formula  symmetry  case  method  remark  result
intermetallic Ti₅MnIr₆  Immm  Ti-site Zr (next to 8 Ir), on 1 of 10 sublattice sites  PBEsol  -  cell length a 4.106 angstrom; length of lattice vector b 6.988 angstrom; c 12.20 angstrom; average of the 8 shortest interatomic distances from the doping site 2.664 angstrom; ΔV_atom/V_atom 2.017 %
ZrPd2O6  P-31m  (11-20) surface, 5.1 Å film  AM05  doubtful: it includes the strain energy of another functional's geometry  surface energy γ 1.4 J/m2